Computed values

With HISS, we obtain for N on O's site in amorphous Ga-Zn oxide (Ga:Zn = 5:1) (at an O site originally bonded to Ga at 1.87 Å, Ga at 1.93 Å, Ga at 1.95 Å, Fermi level at the conduction band minimum, against ½N2 and ½O2) (remark: a learned potential made the glass; not checked against measurements, and a related check on crystals missed; a single hole may be bound too weakly; one site in one model) a formation energy in charge state 0 of 4.79 eV.